Simulation summary

| formula | case | functional | remark | result |
|---|---|---|---|---|
| formation of [Ga(CH3O3S)(H2O)5]²⁺ from [Ga(H2O)6]³⁺ and CH3O3S⁻ in aqueous solution with release of H2O | ligand, in any protonation state: methanesulfonate | LC-ωPBE-D3(BJ)/SMD//B3LYP-D4 with no outer waters | the same calculation in ωB97M-V/SMD missed its lab check; the method's mean absolute error on like measurements is 8.8 log units | log10 K_assoc at T = 25 °C 5.0 |
| solution-phase equilibrium C6H4N3⁻ + [Pt(H2O)4]²⁺ ⇌ [Pt(C6H5N3)(OH)(H2O)2]⁺ + H2O (solvent: water) | ligand, in any protonation state: benzotriazole | PBE0-D3(BJ)/SMD//B3LYP-D4 with no outer waters | the same calculation in ωB97M-V/SMD missed its lab check; the method's mean absolute error on like measurements is 8.8 log units | log10 K_assoc at T = 25 °C 27.3 |
| formation of [Ba(H3SiO4)(H2O)7]⁺ from [Ba(H2O)9]²⁺ and H3SiO4⁻ with release of 2 H2O in aqueous solution | ligand, in any protonation state: silicate | ωB97M-V/SMD//B3LYP-D4 with 12 explicit outer waters | this method missed its lab check; the method's mean absolute error on like measurements is 1.8 log units | log10 K_assoc at T = 25 °C -3.9; standard reaction Gibbs energy at 25 °C 22.2 kJ/mol |
| ligand substitution in water (C2H6O7P2²⁻ + [In(H2O)6]³⁺ ⇌ [In(C2H6O7P2)(H2O)4]⁺ + 2 H2O) | ligand, in any protonation state: 1-hydroxyethane-1,1-diphosphonate | r2SCAN-D4/SMD//B3LYP-D4 with no outer waters | the same calculation in ωB97M-V/SMD missed its lab check; the method's mean absolute error on like measurements is 8.8 log units | log10 K_assoc at T = 25 °C 21.9 |
| ligand substitution in water (C2O4²⁻ + [Fe(H2O)6]³⁺ ⇌ [Fe(C2O4)(H2O)4]⁺ + 2 H2O) | ligand, in any protonation state: oxalate | ωB97M-V/SMD//B3LYP-D4 with no outer waters | this method missed its lab check; the method's mean absolute error on like measurements is 8.1 log units | log10 K_assoc at T = 25 °C 26.3; standard reaction Gibbs energy at 25 °C -150.0 kJ/mol |
| the aqueous equilibrium [Y(H2O)8]³⁺ + C6H4O2²⁻ ⇌ [Y(C6H4O2)(H2O)7]⁺ + H2O | ligand, in any protonation state: catecholate | ωB97M-V/C-PCM//B3LYP-D4 with no outer waters | the same calculation in ωB97M-V/SMD missed its lab check | log10 K_assoc at T = 25 °C 40.3 |
| the aqueous equilibrium [Ru(H2O)6]³⁺ + C2H6O2 ⇌ [Ru(C2H6O2)(H2O)4]³⁺ + 2 H2O | ligand, in any protonation state: ethylene glycol | ωB97M-V/C-PCM//B3LYP-D4 with no outer waters | the same calculation in ωB97M-V/SMD missed its lab check | log10 K_assoc at T = 25 °C 2.4 |
| the aqueous equilibrium [Ga(H2O)6]³⁺ + C3H2O4²⁻ ⇌ [Ga(C3H2O4)(H2O)4]⁺ + 2 H2O | ligand, in any protonation state: malonate | DLPNO-CCSD(T)/CBS//B3LYP-D4 plus ωB97M-V/SMD solvation with no outer waters | the same calculation in ωB97M-V/SMD missed its lab check; the method's mean absolute error on like measurements is 9.5 log units | log10 K_assoc at T = 25 °C 28.0 |
| formation of [Ru(CH3N5)(OH)(H2O)4]²⁺ from [Ru(H2O)6]³⁺ and CH2N5⁻ in aqueous solution with release of H2O | ligand, in any protonation state: 5-aminotetrazolate | ωB97M-V/SMD//B3LYP-D4 with no outer waters | this method missed its lab check; the method's mean absolute error on like measurements is 8.1 log units | log10 K_assoc at T = 25 °C 22.1; standard reaction Gibbs energy at 25 °C -125.9 kJ/mol |
| ligand substitution in water (C4H5NO4²⁻ + [Fe(H2O)6]³⁺ ⇌ [Fe(C4H5NO4)(H2O)3]⁺ + 3 H2O) | ligand, in any protonation state: iminodiacetate | PBE0-D3(BJ)/SMD//B3LYP-D4 with 12 explicit outer waters | the same calculation in ωB97M-V/SMD missed its lab check; the method's mean absolute error on like measurements is 2.2 log units; a structure keeps a stray imaginary mode | log10 K_assoc at T = 25 °C 19.6 |
| aqueous complexation reaction [Co(NH3)4(H2O)2]2+ + NH3 = [Co(NH3)5(H2O)]2+ + H2O | - | ωB97M-V/SMD//B3LYP-D4 with 12 explicit outer waters | this method missed its lab check; the method's mean absolute error on like measurements is 1.8 log units | log10 K_assoc at T = 25 °C 0.7; standard reaction Gibbs energy at 25 °C -4.1 kJ/mol |
| aqueous-phase ligand substitution [AgCl(H2O)2] + Cl⁻ → [AgCl2]⁻ + 2 H2O | - | r2SCAN-D4/SMD//B3LYP-D4 with no outer waters | the same calculation in ωB97M-V/SMD missed its lab check; the method's mean absolute error on like measurements is 8.8 log units | log10 K_assoc at T = 25 °C 11.9 |
| formation of [Sn(C3H4N2)(OH)(H2O)]⁺ from [Sn(H2O)5]²⁺ and C3H3N2⁻ with release of 3 H2O in aqueous solution | ligand, in any protonation state: imidazole | ωB97M-V/C-PCM//B3LYP-D4 with no outer waters | the same calculation in ωB97M-V/SMD missed its lab check | log10 K_assoc at T = 25 °C 28.2 |
| the aqueous equilibrium [Co(NH3)5(H2O)]³⁺ + NH3 ⇌ [Co(NH3)6]³⁺ + H2O | - | ωB97M-V/SMD//B3LYP-D4 with no outer waters | this method missed its lab check; the method's mean absolute error on like measurements is 8.1 log units | log10 K_assoc at T = 25 °C 8.1; standard reaction Gibbs energy at 25 °C -46.0 kJ/mol |
| the aqueous equilibrium [Al(H2O)6]³⁺ + C4H5NO4²⁻ ⇌ [Al(C4H5NO4)(H2O)3]⁺ + 3 H2O | ligand, in any protonation state: L-aspartate | ωB97M-V/SMD//B3LYP-D4 with no outer waters | this method missed its lab check; the method's mean absolute error on like measurements is 8.1 log units | log10 K_assoc at T = 25 °C 31.4; standard reaction Gibbs energy at 25 °C -179.2 kJ/mol |
| the aqueous equilibrium [Ni(H2O)6]²⁺ + C5H7O2⁻ ⇌ [Ni(C5H7O2)(H2O)4]⁺ + 2 H2O | ligand, in any protonation state: acetylacetonate | ωB97M-V/SMD//B3LYP-D4 with no outer waters | this method missed its lab check; the method's mean absolute error on like measurements is 8.1 log units | log10 K_assoc at T = 25 °C 16.3; standard reaction Gibbs energy at 25 °C -93.3 kJ/mol |
| the aqueous equilibrium [Fe(H2O)6]²⁺ + H3SiO4⁻ ⇌ [Fe(H3SiO4)(H2O)5]⁺ + H2O | ligand, in any protonation state: silicate | PBE0-D3(BJ)/SMD//B3LYP-D4 with no outer waters | the same calculation in ωB97M-V/SMD missed its lab check; the method's mean absolute error on like measurements is 8.8 log units | log10 K_assoc at T = 25 °C 11.2 |
| aqueous equilibrium [Ba(H2O)9]²⁺ + C2H4O7P2⁴⁻ ⇌ [Ba(C2H4O7P2)(H2O)6]²⁻ + 3 H2O | ligand, in any protonation state: 1-hydroxyethane-1,1-diphosphonate | ωB97M-V/SMD//B3LYP-D4 with no outer waters | this method missed its lab check; the method's mean absolute error on like measurements is 8.1 log units | log10 K_assoc at T = 25 °C 17.3; standard reaction Gibbs energy at 25 °C -98.8 kJ/mol |
| formation of [Pb(C2H2N3)(H2O)3]⁺ from [Pb(H2O)6]²⁺ and C2H2N3⁻ with release of 3 H2O in aqueous solution | ligand, in any protonation state: 1,2,4-triazole | PBE0-D3(BJ)/SMD//B3LYP-D4 with no outer waters | the same calculation in ωB97M-V/SMD missed its lab check; the method's mean absolute error on like measurements is 8.8 log units | log10 K_assoc at T = 25 °C 10.9 |
| displacement of one H2O from [Zn(H2O)6]²⁺(aq) by SO4²⁻(aq) to form [Zn(SO4)(H2O)5](aq) | ligand, in any protonation state: sulfate | PBE0-D3(BJ)/SMD//B3LYP-D4 with 12 explicit outer waters | the same calculation in ωB97M-V/SMD missed its lab check; the method's mean absolute error on like measurements is 2.2 log units | log10 K_assoc at T = 25 °C 5.1 |
| Ag(NH3)(H2O)3+ + NH3 = Ag(NH3)2+ + 3 H2O (in water) | - | r2SCAN-D4/SMD//B3LYP-D4 with no outer waters | the same calculation in ωB97M-V/SMD missed its lab check; the method's mean absolute error on like measurements is 8.8 log units | log10 K_assoc at T = 25 °C 10.1 |
| formation of [Hg(C3H4N2)(OH)(H2O)2]⁺ from [Hg(H2O)6]²⁺ and C3H3N2⁻ with release of 3 H2O in aqueous solution | ligand, in any protonation state: pyrazole | ωB97M-V/SMD//B3LYP-D4 with 12 explicit outer waters | this method missed its lab check; the method's mean absolute error on like measurements is 1.8 log units; a structure keeps a stray imaginary mode | log10 K_assoc at T = 25 °C 13.8; standard reaction Gibbs energy at 25 °C -78.7 kJ/mol |
| the aqueous equilibrium [In(H2O)6]³⁺ + C4H4O5²⁻ ⇌ [In(C4H4O5)(H2O)3]⁺ + 3 H2O | ligand, in any protonation state: L-malate | ωB97M-V/C-PCM//B3LYP-D4 with no outer waters | the same calculation in ωB97M-V/SMD missed its lab check | log10 K_assoc at T = 25 °C 31.2 |
| substitution of H2O in [AuCl(H2O)3]²⁺ by Cl⁻ to give [AuCl2(H2O)2]⁺ in water | - | r2SCAN-D4/SMD//B3LYP-D4 with 12 explicit outer waters | the same calculation in ωB97M-V/SMD missed its lab check; the method's mean absolute error on like measurements is 1.9 log units | log10 K_assoc at T = 25 °C 5.6 |